| Crystal | Space group | System | Functional | Remark | Energy of substitution [eV] |
|---|---|---|---|---|---|
| Ag₂CdSnTe₄ | I4̄2m, tetragonal | I_Te, substituted fraction x = 1/16 | r²SCAN | doubtful | 0.0 |
| Au₂Sn₃ | R3̄c, rhombohedral | Pt_Au, substituted fraction x = 1/12 | optB88-vdW | doubtful: it includes the strain energy of another functional's geometry | -0.7 |